DFT results

Formula; Case; Theory; Remark; Film energy relative to the wurtzite-type film [meV per formula unit]
Gd-doped layered hexagonal GaN (33.3% of cation sites, layers held flat); film constrained in plane to the (0001) net of the wurtzite phase, equibiaxial strain -2%, alloy modeled by one Ga32Gd16N48 SQS; LDA; not checked against measurements; 408.9
planar-constrained hexagonal h-Al0.75Sc0.25N doped with Hf on 6.25% of cation sites and charge-balanced by 2.08% cation vacancies; film constrained in plane to the (0001) net of the wurtzite phase, equibiaxial strain -2%, alloy modeled by one Al32Sc12Hf3N48 SQS; r²SCAN+rVV10; not checked against measurements; 318.5
layered hexagonal (held flat) AlN with Ca on 16.7% of the cation sites and Zr on 16.7% of the cation sites; clamped to the wurtzite phase's (0001) plane at +1% biaxial strain, one quasi-random Al32Ca8Zr8N48 cell; PBEsol; not checked against measurements; 209.4
(Mg, Si) co-doped layered hexagonal AlN with 16.7% Mg and 16.7% Si on the cation sites, layers held flat; film constrained in plane to the (0001) net of the wurtzite phase, equibiaxial strain -1%, alloy modeled by one Al32Mg8Si8N48 SQS; PBEsol; not checked against measurements; 466.8
(Mg, Zr) co-doped layered hexagonal AlN with 8.33% Mg and 8.33% Zr on the cation sites, layers held flat; film constrained in plane to the (0001) net of the wurtzite phase, equibiaxial strain -1%, alloy modeled by one Al40Mg4Zr4N48 SQS; r²SCAN+rVV10; not checked against measurements; 395.3
layered hexagonal (held flat) AlN with Y on 8.33% of the cation sites; clamped to the wurtzite phase's (0001) plane at +1% biaxial strain, one quasi-random Al44Y4N48 cell; r²SCAN+rVV10; not checked against measurements; 336.8
Y-doped layered hexagonal Al0.67Sc0.33N (16.7% of cation sites, layers held flat); film constrained in plane to the (0001) net of the wurtzite phase, equibiaxial strain 0%, alloy modeled by one Al24Sc16Y8N48 SQS; r²SCAN; not checked against measurements; 187.8
layered hexagonal (held flat) ZnO with Ca on 8.33% of the cation sites; clamped to the wurtzite phase's (0001) plane at +3% biaxial strain, one quasi-random Zn44Ca4O48 cell; r²SCAN+rVV10; not checked against measurements; 92.0
layered hexagonal (held flat) GaN with Mg on 16.7% of the cation sites and Hf on 16.7% of the cation sites; clamped to the wurtzite phase's (0001) plane at +2% biaxial strain, one quasi-random Ga32Mg8Hf8N48 cell; LDA; not checked against measurements; 236.9
(Zn, Zr) co-doped layered hexagonal AlN with 16.7% Zn and 16.7% Zr on the cation sites, layers held flat; film constrained in plane to the (0001) net of the wurtzite phase, equibiaxial strain +3%, alloy modeled by one Al32Zn8Zr8N48 SQS; r²SCAN+rVV10; not checked against measurements; 149.9